Simulation summary

Crystal & Case & Theory & Remark & Result \\
\hline
methylated amorphous SiO2 (a model of SiOCH), with 2.8 Si-CH3 and 1.4 OH per nm² & reaction PH3 → PH2* + H* (with the H going to the surface's O, opening one of the surface's Si-O bonds), 1.45 nm² cell, gas at 10 Pa & transition-state theory on optB88-vdW//r2SCAN+rVV10 & r2SCAN+rVV10 missed its lab check on sticking probabilities; a lower path may exist; one patch of a glass that a learned potential made; the product can fall back, so it assumes a further step that takes 1 s; the slab may have a lower form; with estimated vibrations & log10 of the net rate per site in s⁻¹, ignoring competing reactions (150 °C) -29.4; log10 of the net rate per site in s⁻¹, ignoring competing reactions (250 °C) -26.3; log10 of the net rate per site in s⁻¹, ignoring competing reactions (350 °C) -24.1; log10 of the net rate per site in s⁻¹, ignoring competing reactions (450 °C) -22.6 \\
non-crystalline Si3N4 with 4.3 surface NH2 and 4.3 surface NH per square nanometer & reaction N-H* + Mo(NMe2)4 → N-Mo(NMe2)3* + HNMe2 (Mo(NMe2)4 = tetrakis(dimethylamido)molybdenum) at a full inhibitor layer of acetic acid (bound by AcOH + NH2* → C2H3O2* + NH3; 4.3 per nm²), 1.16 nm² cell, gas at 10 Pa & transition-state theory on optB88-vdW//r2SCAN+rVV10 & not checked against measurements; its edge-sharing tetrahedra may be unusually reactive; its electronic state is in doubt; one patch of a glass that a learned potential made; the slab has a lower form; with estimated vibrations & log10 of the net rate per site in s⁻¹, ignoring competing reactions (150 °C) -15.1; log10 of the net rate per site in s⁻¹, ignoring competing reactions (250 °C) -12.7; log10 of the net rate per site in s⁻¹, ignoring competing reactions (350 °C) -11.1 \\
a-HfO2 with an OH site density of 6.7 sites/nm² & reaction O-H* + HfCl4 → O-HfCl3* + HCl at a full inhibitor layer of HCOOH (bound by HCOOH + OH* → CHO2* + H2O; 6.7 per nm²), less one molecule per cell,, 1.19 nm² cell, gas at 10 Pa & transition-state theory on rev-vdW-DF2//r2SCAN+rVV10 & not checked against measurements; from a constrained structure, not a true saddle; one patch of a glass that a learned potential made; other bonds change too; with estimated vibrations & log10 of the net rate per site in s⁻¹, ignoring competing reactions (150 °C) -16.2; log10 of the net rate per site in s⁻¹, ignoring competing reactions (250 °C) -13.3; log10 of the net rate per site in s⁻¹, ignoring competing reactions (350 °C) -11.4 \\
a-Al2O3 with an OH site density of 7.2 sites/nm² & reaction BuNH2 → C4H10N* + H* (by N-H scission; BuNH2 = butylamine), 1.11 nm² cell, gas at 10 Pa & transition-state theory on rev-vdW-DF2//r2SCAN+rVV10 & this method missed its lab check on sticking probabilities; one patch of a glass that a learned potential made; the product can fall back, so it assumes a further step that takes 1 s; the slab has a lower form; with estimated vibrations & log10 of the net rate per site in s⁻¹, ignoring competing reactions (150 °C) -13.8; log10 of the net rate per site in s⁻¹, ignoring competing reactions (250 °C) -11.5; log10 of the net rate per site in s⁻¹, ignoring competing reactions (350 °C) -11.7; log10 of the net rate per site in s⁻¹, ignoring competing reactions (450 °C) -12.1 \\
clean Ru(0001) & reaction OctPO3H2 → C8H18O3P* + H* (by C-H scission; OctPO3H2 = octylphosphonic acid), 1.57 nm² cell, gas at 10 Pa & transition-state theory on rev-vdW-DF2//r2SCAN+rVV10 & this method missed its lab check on sticking probabilities; assumes that the H is carried off; crowded by its periodic images; with estimated vibrations & log10 of the net rate per site in s⁻¹, ignoring competing reactions (150 °C) 4.2; log10 of the net rate per site in s⁻¹, ignoring competing reactions (250 °C) 4.2; log10 of the net rate per site in s⁻¹, ignoring competing reactions (350 °C) 4.2; log10 of the net rate per site in s⁻¹, ignoring competing reactions (450 °C) 4.1 \\
bare W(110) & reaction HfCp2Cl2 → Hf(C5H5)2Cl* + Cl* (HfCp2Cl2 = dichlorobis(cyclopentadienyl)hafnium) at a full inhibitor layer of acetylacetone (enol) (bound by Hacac → C5H7O2* + ½ H2; 2.7 per nm²), 1.48 nm² cell, gas at 10 Pa & transition-state theory on optB88-vdW//r2SCAN+rVV10 & not checked against measurements; a product has no bond to the surface, and might desorb; other bonds change too; the inhibitors move aside, over an unknown barrier; the product can fall back, so it assumes a further step that takes 1 s; with estimated vibrations & log10 of the net rate per site in s⁻¹, ignoring competing reactions (150 °C) -13.5; log10 of the net rate per site in s⁻¹, ignoring competing reactions (250 °C) -13.8; log10 of the net rate per site in s⁻¹, ignoring competing reactions (350 °C) -13.9 \\